First-principles data

compound, theory, calculated band gap [eV]
β-sodium metaaluminate, GW (G0W0@r2SCAN), 7.4